{"compound": "an O vacancy near the interface of amorphous SiO2 on amorphous InGaZnO4 (model 2)", "system": "2.3 Å into the amorphous InGaZnO4 from interface 1, at a site bonded to 1 Ga + 1 In + 1 Zn", "method": "HSE06", "remark": "one site in one model; a metastable level; the glass itself may hold the carrier; includes a wider rearrangement of the stack; this method missed its lab check", "Fermi level above the amorphous InGaZnO4 VBM at which charge states +1 and 0 have equal formation energy [eV]": 2.01, "conduction band minimum of amorphous InGaZnO4 minus the (+1/0) charge transition level [eV]": 0.61, "Fermi level above the amorphous SiO2 VBM at which charge states +1 and 0 have equal formation energy [eV]": 3.47, "conduction band minimum of amorphous SiO2 minus the (+1/0) charge transition level [eV]": 4.00}